[HSE06+SOC] chalcopyrite CdSiSb2, n-type conduction: maximum power factor divided by relaxation time at 300 K = 14 ×10¹⁰ W/(m K² s), maximum power factor divided by relaxation time at 600 K = 45 ×10¹⁰ W/(m K² s), maximum power factor divided by relaxation time at 900 K = 81 ×10¹⁰ W/(m K² s)
[r²SCAN+SOC] NaSCN (Pnma, No. 62), holes in the valence band: maximum power factor divided by relaxation time at 300 K = 12 ×10¹⁰ W/(m K² s), maximum power factor divided by relaxation time at 600 K = 23 ×10¹⁰ W/(m K² s), maximum power factor divided by relaxation time at 900 K = 33 ×10¹⁰ W/(m K² s)
[HSE06+SOC] Cd2ZnSe2S (Cmc21), electrons: maximum power factor divided by relaxation time at 300 K = 1.5 ×10¹⁰ W/(m K² s), maximum power factor divided by relaxation time at 600 K = 4.1 ×10¹⁰ W/(m K² s), maximum power factor divided by relaxation time at 900 K = 7.4 ×10¹⁰ W/(m K² s)
[r²SCAN+SOC] chalcopyrite-type CuPN2, n-type conduction: peak thermoelectric power factor per relaxation time at 300 K for a thermopower magnitude of 100 μV/K or more = 2.8 ×10¹⁰ W/(m K² s), peak thermoelectric power factor per relaxation time at 600 K for a thermopower magnitude of 100 μV/K or more = 9.4 ×10¹⁰ W/(m K² s), peak thermoelectric power factor per relaxation time at 900 K for a thermopower magnitude of 100 μV/K or more = 22 ×10¹⁰ W/(m K² s)
[HSE06+SOC] Zr2Pd2AlSb (I-42d), holes: maximum power factor divided by relaxation time at 300 K = 23 ×10¹⁰ W/(m K² s), maximum power factor divided by relaxation time at 600 K = 43 ×10¹⁰ W/(m K² s), maximum power factor divided by relaxation time at 900 K = 51 ×10¹⁰ W/(m K² s)
[r²SCAN+SOC] Zn3BeTe4 (I-42m, No. 121), holes in the valence band: maximum power factor divided by relaxation time at 300 K = 5.7 ×10¹⁰ W/(m K² s), maximum power factor divided by relaxation time at 600 K = 17 ×10¹⁰ W/(m K² s), maximum power factor divided by relaxation time at 900 K = 32 ×10¹⁰ W/(m K² s)
[r²SCAN+SOC] Ag2HgGeTe2Se2 (C2, No. 5), holes in the valence band (remark: The undoped crystal's own electrons and holes change the coefficient by 10 μV/K or more up to 10¹⁸ per cm³ at 300 K, up to 10¹⁹ at 600 K and up to 10²⁰ at 900 K, and the second set's often at heavier doping and lower temperature too. Those values, of which some even have their sign reversed, hang on the gap, and on giving electrons and holes the same relaxation time. r2SCAN usually makes a gap too narrow. HSE06 gives these bands a gap of 0.46 eV): peak thermoelectric power factor per relaxation time at 300 K for a thermopower magnitude of 100 μV/K or more = 6.2 ×10¹⁰ W/(m K² s)
[HSE06+SOC] LaSi3N5 (P212121), holes: maximum power factor divided by relaxation time at 300 K = 8.9 ×10¹⁰ W/(m K² s), maximum power factor divided by relaxation time at 600 K = 16 ×10¹⁰ W/(m K² s), maximum power factor divided by relaxation time at 900 K = 17 ×10¹⁰ W/(m K² s)